compound; system; theory; remark; C_Q (e²qQ/h) of ¹¹⁵In [MHz]; EFG tensor asymmetry
amorphous InGaZnO4 (cooled at 270 K/ps); In atom (bonded to 5 O at 2.12 to 2.19 Å), defect-free, quenched sample 1; DFT-r2SCAN; "such values missed their lab check, which had only other elements; a learned potential made the glass; the sign means little, as η is near 1"; -172; 0.92